DFT results

Al₂In₅P₇ [R3m, No. 160] by DFT (PBEsol) => elastic constant C13 40.63 GPa, elastic constant C33 136.0 GPa, elastic constant C44 30.82 GPa, Poisson's ratio (Hill average) 0.289, Vickers hardness (empirical estimate) 5.317 GPa, longitudinal speed of sound in a polycrystal 5.321 km/s
Bi₂ZnK₂Cs₂ [R-3m, No. 166] by DFT (PBEsol) => elastic constant C13 3.67 GPa, elastic constant C33 28.31 GPa, elastic constant C44 3.41 GPa, Poisson's ratio (Hill average) 0.278, longitudinal speed of sound in a polycrystal 2.091 km/s, transverse speed of sound in a polycrystal 1.160 km/s
Al₈NP₇ [P-4m2, No. 115] by DFT (PBEsol) => elastic constant C13 72.51 GPa, elastic constant C33 134.2 GPa, elastic constant C44 65.02 GPa, Poisson's ratio (Hill average) 0.276, Vickers hardness (empirical estimate) 7.493 GPa, longitudinal speed of sound in a polycrystal 8.071 km/s
La2IrAg [P4/mmm] by DFT (PBEsol) => elastic constant C13 72.31 GPa, elastic constant C33 119.9 GPa, elastic constant C44 22.68 GPa, Poisson's ratio (Hill average) 0.374, longitudinal speed of sound in a polycrystal 3.400 km/s, transverse speed of sound in a polycrystal 1.527 km/s
SnGa₂MgN₄ [I-42m, No. 121] by r2SCAN meta-GGA => elastic constant C13 131.6 GPa, elastic constant C33 236.0 GPa, elastic constant C44 122.8 GPa, Poisson's ratio (Hill average) 0.281, longitudinal speed of sound in a polycrystal 7.015 km/s, transverse speed of sound in a polycrystal 3.873 km/s
PdWSi₂ [P4/mmm, No. 123] by DFT (PBEsol) => elastic constant C13 150.6 GPa, elastic constant C33 312.4 GPa, elastic constant C44 24.25 GPa, Drude plasma energy (mean over directions) 5.377 eV, Drude plasma energy (in the basal plane) 6.128 eV, Drude plasma energy (along c) 3.410 eV
K₂RbCsOI₂ [I4mm, No. 107] by DFT-LDA => elastic constant C13 6.97 GPa, elastic constant C33 32.73 GPa, elastic constant C44 1.48 GPa, Poisson's ratio (Hill average) 0.345
MoWNb₂ [P4mm, No. 99] by DFT (PBEsol) => elastic constant C13 156.3 GPa, elastic constant C33 378.0 GPa, elastic constant C44 76.54 GPa, Drude plasma energy (mean over directions) 7.919 eV, Drude plasma energy (in the basal plane) 8.050 eV, Drude plasma energy (along c) 7.651 eV
ZrVCN [R3m, No. 160] by DFT (PBEsol) => elastic constant C13 171.2 GPa, elastic constant C33 503.8 GPa, elastic constant C44 202.2 GPa, Poisson's ratio (Hill average) 0.231, longitudinal speed of sound in a polycrystal 8.803 km/s, transverse speed of sound in a polycrystal 5.207 km/s
SrBa₂O₃ [P-3m1, No. 164] by DFT (PBEsol) => elastic constant C13 56.22 GPa, elastic constant C33 139.1 GPa, elastic constant C44 46.42 GPa, Poisson's ratio (Hill average) 0.278, longitudinal speed of sound in a polycrystal 4.875 km/s, transverse speed of sound in a polycrystal 2.706 km/s
AlInPd₂ [P4/mmm, No. 123] by HISS => elastic constant C13 122.7 GPa, elastic constant C33 193.0 GPa, elastic constant C44 69.72 GPa, Poisson's ratio (Hill average) 0.341, longitudinal speed of sound in a polycrystal 4.823 km/s, transverse speed of sound in a polycrystal 2.371 km/s
GaW₂C [R3m, No. 160] by DFT (PBEsol) => elastic constant C13 219.8 GPa, elastic constant C33 366.1 GPa, elastic constant C44 140.2 GPa, Poisson's ratio (Hill average) 0.314, longitudinal speed of sound in a polycrystal 4.856 km/s, transverse speed of sound in a polycrystal 2.530 km/s